DFT results

diamond cubic Si, substitutional Pt neighboring substitutional Sn (PtSi–SnSi), spin-polarized, total moment 1 μB at charge state +1 and 0 μB at charge state 0; DD-r2SCAN (remark: the spin is unsure; such values missed their lab check); vertical emission energy for radiative capture of an electron by the defect in charge state +1 0.62 eV; vertical optical transition energy for electron ionization at q = 0 0.92 eV; vertical PL energy, valence band hole captured by the defect at q = 0 0.23 eV; E_opt (vertical), hole photoionization to the valence band from charge +1 0.53 eV
bare NiSi(010), in the setting Pnma, whose b is the shortest axis, Cl atom (bonded to S, and to Ni of the surface; one of 2 alike) of intact adsorbed SOCl2, coverage 0.89 per nm²; r2SCAN on r2SCAN+rVV10 geometries (remark: the thin slab distorts; the surface is metastable, as it has a lower form; at best metastable, as a reacted form is lower); Bader atomic charge q(Cl) in the electronic ground state -0.42 e; Bader charge on Cl in the core-hole state, including the charge of the hole 0.02 e; extra electrons in the adsorbate's Bader volumes with the core hole relative to the ground state (overestimate of charge transfer) 0.70; highest minus lowest initial-state Cl 2p3/2 core-level shift (CLS) among like atoms 0.15 eV
atomic O adsorbed on GaN(0001), with H on three in four of the top Ga atoms, coverage 0.95 per nm²; ωB97M-V//r2SCAN+rVV10 (remark: not checked against measurements; the slab has an unscreened polarization field; at best metastable, as a reacted form is lower in r2SCAN+rVV10; a bond of the surface opens); adsorption energy, negative when adsorption is favourable -1.95 eV; adsorption energy referenced to half a gas-phase O2 molecule 0.72 eV
C2H7O7P2⁻ in water, singlet, closed by a hydrogen bond from an acidic OH to another of its oxygens, protonated at alcohol O and phosphoryl O ×3; ligand, in any protonation state: 1-hydroxyethane-1,1-diphosphonate; ωB97M-V/SMD//B3LYP-D4 with no outer waters; HOMO energy -9.700 eV; lowest virtual orbital energy εL (possibly a diffuse state) 0.871 eV; solvation energy ΔE_solv in implicit solvent -254.8 kJ mol⁻¹; molecular dipole moment referenced to the center of mass 6.24 D
clean tungsten (110) surface, reaction HfCp(NMe2)3 → C11H22HfN3* + H* (by C-H scission; HfCp(NMe2)3 = (cyclopentadienyl)tris(dimethylamido)hafnium) at a full inhibitor layer of 1-hexyne (bound by BuCCH → C6H9* + ½ H2; 5.4 per nm²), less one molecule per cell,, 1.48 nm² supercell, gas pressure 10 Pa; transition-state theory on r2SCAN+rVV10 (remark: not checked against measurements; a product has no bond to the surface, and might desorb; an unconfirmed saddle; with estimated vibrations); log10 of the net rate per site in s⁻¹ at 150 °C, ignoring competing reactions -27.0; log10 of the net rate per site in s⁻¹ at 250 °C, ignoring competing reactions -23.2; log10 of the net rate per site in s⁻¹ at 350 °C, ignoring competing reactions -20.6
non-crystalline Ga-Zn oxide of metal composition Ga:Zn = 2:1, O atom (bonded to 2 Ga and 1 Zn at 1.82 to 2.00 Å), no defects, quench #2; HSE06 on r2SCAN geometries (remark: such values missed their lab check; a learned potential made the glass); ¹⁷O quadrupolar coupling constant C_Q 5.55 MHz
corundum (Al2O3), Ge dopant on an Al site neighboring H in an interstitial position (Ge_Al–H_i), charge -2, C3 symmetry, local vibrational mode: the 2nd highest of 2, a bend or wag of H across its bonds to Ge and Al, 2-fold degenerate; r2SCAN; deuterium isotopic shift Δν in the harmonic approximation (D substituted for the defect H) -321.0 cm-1; ν(H)/ν(D) (harmonic, H → D at the defect) 1.357
rhombohedral LaAlO3 (space group R-3c), vacancy of O next to interstitial H, charge +1, C2 symmetry, local vibrational mode: the 3rd highest of 3; HSE06 at r2SCAN's lattice (remark: the H fills the vacancy); harmonic vibrational frequency (80-site supercell, single k-point) 963 cm-1
the reaction SiHF2* → SiHF* + F* on Si-terminated tetragonal MoSi2(112); r2SCAN+rVV10//rev-vdW-DF2 (remark: not checked against measurements); reaction energy relative to isolated adsorbed species, without coadsorbate interactions -0.28 eV
gas-phase reaction RhCp(CO)(CNMe) → RhCp(CO) + CNMe, CNMe: methyl isocyanide; a collision-limit estimate on ωB97M-V//PBE0-D3(BJ) (remark: not checked against measurements; a ground state's spin is unsure); log₁₀ of the upper-bound high-pressure-limit rate coefficient in s⁻¹ at 200 °C -6.2; log₁₀ of the upper-bound high-pressure-limit rate coefficient in s⁻¹ at 300 °C -2.0; log₁₀ of the upper-bound high-pressure-limit rate coefficient in s⁻¹ at 400 °C 0.9
gas-phase reaction SiH2I2 + NH3 → SiHI2(NH2) + H2; CCSD(T)//PBE0-D3(BJ); reaction enthalpy ΔHr at T = 298 K -51.6 kJ mol⁻¹
an isolated pair of neutral Ni and Cd atoms, lowest electronic state found, head-on collision, by centre-of-mass energy; scalar-relativistic PBE0 (remark: not checked against measurements); minimum approach distance at an energy of 1000 eV 0.613 Å; minimum approach distance at an energy of 3000 eV 0.442 Å
thermal ALD of Mo on Mo(110) using Mo(PhMe)2 followed by NH3, doses: 10 Pa for 2 s then 100 Pa for 10 s, with 5 s purges; a mean-field microkinetic model on r2SCAN+rVV10//rev-vdW-DF2 (worse than guessing on published processes) (remark: this model missed its lab check; the model has no sink for the precursor's carbon, so any that stays limits growth; no growth of Mo, with solid MoN favoured; that may be false, as this functional puts deposition too far uphill; the lack of growth may be false, as a ligand can't leave in the model); net Mo GPC at 100 °C 0.00 atoms/nm²
Al(Me-amd) adsorbed on Al/Sc-terminated Al3Sc(111), Me-amd: N,N'-dimethylacetamidinate; optB88-vdW//rev-vdW-DF2 (remark: the same calculation in rev-vdW-DF2 missed its lab check); formation energy (reference phases: Al(s), CH4(g), NH3(g), H2(g)) 2.62 eV
zinc-blende GaSb (space group F-43m), Ge on Ga's site, charge +1; r2SCAN; Ge off-site displacement Δr 0.01 Å
single Pd atom on freestanding pristine monolayer 1T-ZrS2; rev-vdW-DF2 on r2SCAN+rVV10 geometries (remark: the same calculation in r2SCAN+rVV10 missed its lab check); E_ads at the most favorable site, referenced to the isolated atom, positive for binding 3.68 eV